formula, symmetry, functional, highest long-lived on-site d-electron moment in the paramagnetic (PM) phase [μ_B], max. d-shell μ_inst [μ_B]
orthorhombic VAl4O7, #63, PBEsol+DMFT, 2.955, 3.011